Calculations on the second intermediate in the aqueous cleavage of the B-O bond of BF2-OSi(OH)3 (a cluster model of borosilicate glass) by water (helped by NH3) (3 further explicit waters, etchant at 1 mol/L, associative path; at this point: adduct) with ωB97M-V/SMD//B3LYP-D4 yield a B-O Wiberg bond order (bond to the leaving group) of 0.63, an intrinsic atomic orbital charge on the central B of 1.02 e and an intrinsic atomic orbital charge on the leaving O of -0.76 e.